Simulation summary

An F atom (bonded to Ti of the surface) of adsorbed atomic F on pristine TiN(100) (surface coverage 0.86 nm⁻²) was studied in r2SCAN+rVV10, where its adsorbate–substrate bond distance d(F–Ti) equals 1.82 Å and its height relative to the topmost heavy atom of the surface before adsorption equals 2.0 Å.